Simulation summary

1. AgPd2Ta [P4/mmm, #123]: r2SCAN meta-GGA ⟨q_Bader⟩(Ta) 1.13 e, ⟨q_Bader⟩(Pd) -0.58 e, ⟨q_Bader⟩(Ag) 0.03 e
2. Ta3V3Rh2 [R32]: r2SCAN meta-GGA ⟨q_Bader⟩(Ta) 0.55 e, ⟨q_Bader⟩(V) 0.73 e, ⟨q_Bader⟩(Rh) -1.92 e